## 5-atom zinc nucleus on α-cristobalite SiO₂(101) bearing 4.9 single (non-geminal) silanols per nm², no chemical reaction with the support
DFT (PBEsol) results
remark: the same calculation in r2SCAN+rVV10 missed its lab check; a larger cell may hold a lower, longer shape; the flat form isn't level
energy of the heaped or upright form less the flat-lying form: -0.67 eV

## 6-atom Zn cluster on the clean buckled-dimer Si(100)-p(2×2) surface, no chemical reaction with the support
HSE06+D3(BJ)//r2SCAN+rVV10 results
remark: the same calculation in r2SCAN+rVV10 missed its lab check
energy of the heaped or upright form less the flat-lying form: 1.05 eV